formula & space group & functional & result \\
\hline
SrBaCu2As2 & P-3m1 & PET-OMat-S (machine-learned potential) & softest optical mode frequency at q = 0 (negative if unstable) 74.06 cm⁻¹ \\
ordered RuGe₀.₂₅Si₀.₇₅ & R3 & GGA-PBEsol & softest optical mode frequency at q = 0 (negative if unstable) 149.8 cm⁻¹; mean phonon thermal conductivity κph at a temperature of 300 K 11.45 W m-1 K-1; κL (⊥ c, 300 K) 11.11 W m-1 K-1; κL along the c axis at room temperature 12.14 W m-1 K-1; lattice thermal conductivity (κxx + κyy + κzz)/3 at room temperature with one isotope per element 11.81 W m-1 K-1 \\